DFT results

compound & symmetry & method & result \\
\hline
C8H8DyNO9 & P-1 & r2SCAN+rVV10 & electron mass (at 16° from [10−1]) 3.2 m_e; electron mass (at 12° from b) 4.9 m_e; electron mass (at 18° from [1−11]) 5.9 m_e \\
MnHg2Te3 & P3m1, #156 & r2SCAN+rVV10 & electron mass (in the ab plane) 0.044 m_e; electron mass (along c) 0.093 m_e \\
Al2ZnSe2S2 & C2, #5 & DFT (r2SCAN) & electron mass (at 2° from a) 0.21 m_e; electron mass (at 2° from the normal to the ab plane) 0.38 m_e; electron mass (along b) 0.45 m_e \\
Tl2Hg(SeO3)2 & R-3m & DFT (r2SCAN) & electron mass (in the ab plane) 0.53 m_e; electron mass (along c) 5.5 m_e \\
Sr3Pm2PuN6 & C2/m & DFT (r2SCAN) & electron mass (along b) 4.9 m_e; electron mass (at 5° from a) 7.0 m_e; electron mass (at 5° from the normal to the ab plane) 9.1 m_e \\
ThCaTl2Se4 & P2/m, #10 & r2SCAN+rVV10 & electron mass (along b) 0.73 m_e; electron mass (at 4° from [101]) 2.0 m_e; electron mass (at 9° from [10−1]) 5.9 m_e \\
TaFeSr2O6 & P21/c, #14 & r2SCAN+U & electron mass (along b) 2.0 m_e; electron mass (at 18° from the normal to the bc plane) 3.1 m_e; electron mass (at 18° from c) 21 m_e \\
InSrI2Br & Cmcm, #63 & r2SCAN+rVV10 & electron mass (along a) 0.36 m_e; electron mass (along c) 0.56 m_e; electron mass (along b) 1.3 m_e \\
Ca2P2S6 & C2/m, #12 & r2SCAN+rVV10 & electron mass (at 2° from a) 0.52 m_e; electron mass (along b) 0.53 m_e; electron mass (at 2° from the normal to the ab plane) 12 m_e \\
ordered Cs0.375Rb0.125K0.5Cl & R-3m, #166 & r2SCAN+rVV10 & electron mass (in the ab plane) 0.43 m_e; electron mass (along c) 0.46 m_e \\
glaserite-type Na2BaMgP2O8 & P-3m1, #164 & DFT (r2SCAN) & electron mass (in the ab plane) 0.49 m_e; electron mass (along c) 0.48 m_e \\
C14H12N2O4 & P-1, #2 & r2SCAN+rVV10 & electron mass (at 9° from [11−1]) 1.9 m_e; electron mass (at 19° from [1−10]) 3.8 m_e; electron mass (at 17° from a) 5.6 m_e \\
Rb2CsSbCl6 & R3, #146 & r2SCAN+rVV10 & electron mass (in the ab plane) 6.8 m_e; electron mass (along c) 6.9 m_e \\
Mg2HfTiN4 & P2/m & DFT (r2SCAN) & electron mass (along b) 0.35 m_e; electron mass (at 7° from [101]) 0.43 m_e; electron mass (at 7° from [10−1]) 1.0 m_e \\
UTlCs2Cl8 & P2/m, #10 & r2SCAN+U & electron mass (along a) 33 m_e; electron mass (along b) 36 m_e \\
Li2S·5H2O & Cmcm, #63 & r2SCAN+rVV10 & electron mass (along a) 0.41 m_e; electron mass (along c) 0.45 m_e; electron mass (along b) 0.58 m_e \\
Au2F5 & C2/c, #15 & DFT (r2SCAN) & electron mass (at 5° from a) 0.38 m_e; electron mass (along b) 5.2 m_e; electron mass (at 5° from the normal to the ab plane) 9.1 m_e \\
Ag2Ca3F8 & P2/m, #10 & DFT (r2SCAN) & electron mass (along b) 0.79 m_e; electron mass (along a) 0.84 m_e; electron mass (normal to the ab plane) 3.2 m_e \\
C10H18N8NiO2 & P-1, #2 & r2SCAN+rVV10 & electron mass (at 23° from the normal to the bc plane) 3.2 m_e; electron mass (at 20° from b) 3.6 m_e; electron mass (at 18° from the normal to the ab plane) 7.7 m_e \\
PuCrLaO6 & P-31c, #163 & DFT (r2SCAN) & electron mass (in the ab plane) 33 m_e; electron mass (along c) 35 m_e \\
Pd3CaBa2O6 & Fmmm, #69 & DFT (r2SCAN) & electron mass (along a) 2.0 m_e; electron mass (along b) 2.8 m_e; electron mass (along c) 7.4 m_e \\
yttrium(III) sulfide & C2/m, #12 & r2SCAN+rVV10 & electron mass (along [101]) 0.35 m_e; electron mass (along b) 0.40 m_e; electron mass (along [10−1]) 0.90 m_e \\
CaMgNp2O8 & Cmmm & DFT (r2SCAN) & electron mass (along c) 2.0 m_e; electron mass (along b) 20 m_e \\
C4H8CuN4O8 & C2/c, #15 & r2SCAN+rVV10 & electron mass (at 2° from c) 44 m_e \\